PBE+D3 run on zincblende AlAs (110) surface, 6.0-Å-thick slab (remark: doubtful: it includes the strain energy of another functional's geometry) finished: surface energy = 0.98 J/m2